W3MoS6Se2 [P3m1, #156] by PBE+D3(BJ) => lattice parameter a 3.183 Å, lattice parameter c 24.55 Å
LaYO3 [P-3m1], Sc substituting for La, 1 in 6 by PBE => lattice parameter a 3.776 Å, lattice parameter c 12.12 Å, mean distance between the dopant and its 7 nearest neighbours 2.517 Å, volumetric strain based on volume per atom -1.300 %
NaLiNb2Br12 [Pc, #7], Te-on-Br substitution (site 4 of 12), 1 in 24 by PBE+D3(BJ) => lattice parameter a 6.456 Å, b-axis lattice constant 7.160 Å, lattice parameter c 20.14 Å, mean nearest-neighbor distance dNN of the dopant site 2.668 Å, volumetric strain based on volume per atom 1.294 %
Ru15Au [Fmm2, #42] by PBEsol => lattice parameter a 8.556 Å, b-axis lattice constant 10.81 Å, lattice parameter c 9.361 Å
InGaSeTe [Cm, #8] by PBE+D3(BJ) => lattice parameter a 17.35 Å, b-axis lattice constant 4.039 Å, lattice parameter c 7.050 Å, D_calc 5.346 g/cm^3, average nearest-neighbor distance 2.596 Å, β angle of the conventional unit cell 100.3 °
ordered ZrS1.5Se0.5 [P3m1, #156], As-on-S substitution (site 2 of 3), 1 in 12 by PBE+D3(BJ) => lattice parameter a 3.627 Å, lattice parameter c 11.85 Å, mean distance between the dopant and its 3 nearest neighbours 2.634 Å, volumetric strain based on volume per atom 1.077 %
yttrium nickel borocarbide (YNi2B2C) [I4/mmm, #139], Mn-on-Ni substitution, 10% Mn by PBE => lattice parameter a 3.535 Å, lattice parameter c 10.48 Å, mean distance between the dopant and its 4 nearest neighbours 2.038 Å, volumetric strain based on volume per atom 0.187 %
ordered WS1.75Se0.25 [Pm, #6] by PBE+D3(BJ) => lattice parameter a 5.487 Å, b-axis lattice constant 3.169 Å, lattice parameter c 12.24 Å
CoNiAl2 [P4/mmm, #123] by PBEsol => lattice parameter a 2.828 Å, lattice parameter c 5.752 Å, D_calc 6.195 g/cm^3, average nearest-neighbor distance 2.457 Å, closest atom–atom distance 2.451 Å
WReS3Se [P3m1, #156] by PBE+D3(BJ) => lattice parameter a 3.137 Å, lattice parameter c 12.44 Å
zinc-blende BeSe [F-43m], Cl substituting for Se, 1 in 27 by PBEsol => lattice parameter a 5.137 Å, mean distance between the dopant and its 4 nearest neighbours 2.338 Å, volumetric strain based on volume per atom -0.285 %
ordered Ga0.75Al0.25N [P-43m, #215], Sn-on-Ga substitution, 8.33% Sn by PBEsol => lattice parameter a 4.509 Å, mean distance between the dopant and its 4 nearest neighbours 2.093 Å, volumetric strain based on volume per atom 2.891 %